Simulation summary

Calculations on In substituting for Ta in rock-salt TaC in Fm-3m (1 in 27) with MS-PBEl yield a density of states within about 0.4 eV of the Fermi level of 0.275 states/eV per atom. Calculations on tetragonal Ra2HgAs2 in P4/mbm with r2SCAN yield a density of states within about 0.4 eV of the Fermi level of 0.429 states/eV per atom. Calculations on a neutral La-on-Zn antisite defect (LaZn) (site 2 of 3) in tetragonal MgLa2Pt3Zn4 in P-4m2 (calculated in a cell of 30 atoms) with r2SCAN+SOC yield a density of states within about 0.4 eV of the Fermi level of 0.523 states/eV per atom. With r2SCAN, we obtain for the neutral O self-interstitial (O_i) in rhombohedral Pd3SbO8 in R-3m (calculated in a cell of 24 atoms) a density of states within about 0.4 eV of the Fermi level of 0.365 states/eV per atom. With MVS, we obtain for orthorhombic Mg5Au6Ga in Immm a density of states within about 0.4 eV of the Fermi level of 0.250 states/eV per atom. With HSE06, we obtain for a neutral Mg-on-Al antisite defect (MgAl) in monoclinic CaMg8Al4 in C2/m (calculated in a cell of 26 atoms) a density of states within about 0.4 eV of the Fermi level of 0.341 states/eV per atom. With optB86b-vdW, we obtain for monoclinic Ag4Au5Cu in P2/m a density of states within about 0.4 eV of the Fermi level of 0.268 states/eV per atom. With r2SCAN, we obtain for Hf2ZrAl in P4/mmm a density of states within about 0.4 eV of the Fermi level of 0.772 states/eV per atom. Calculations on monoclinic Sc2Mn3ZnCd3 in Cm with HSE06 yield a density of states within about 0.4 eV of the Fermi level of 0.427 states/eV per atom and an energy of mixing from Sc2Mn3Zn4 and Sc2Mn3Cd4 in the Fmmm structure of 509.9 meV/atom. With HSE06, we obtain for monoclinic Sc8Se3S4 in C2/m a density of states within about 0.4 eV of the Fermi level of 0.400 states/eV per atom. With r2SCAN+rVV10, we obtain for tetragonal RuSn2 in I4/mcm a density of states within about 0.4 eV of the Fermi level of 0.603 states/eV per atom. With HSEsol, we obtain for Hf substituting for Zr (10-fold site) in Zr2CuSi4 in Cmcm (12.5% Hf) a density of states within about 0.4 eV of the Fermi level of 0.204 states/eV per atom. Calculations on Sn substituting for In in Ag3In in C2/m (1 in 8) with r2SCAN yield a density of states within about 0.4 eV of the Fermi level of 0.293 states/eV per atom. With HSE06, we obtain for Ta at the Zr position (TaZr) (13-fold site) in tetragonal ScZr2Fe in P4mm (substitution level 1/16) a density of states within about 0.4 eV of the Fermi level of 0.504 states/eV per atom. With optB86b-vdW, we obtain for trigonal Sc6PtBi2 in P31m a density of states within about 0.4 eV of the Fermi level of 1.228 states/eV per atom. Calculations on tetragonal La2Ag4InGa3 in P-4m2 with HSE06 yield a density of states within about 0.4 eV of the Fermi level of 0.502 states/eV per atom.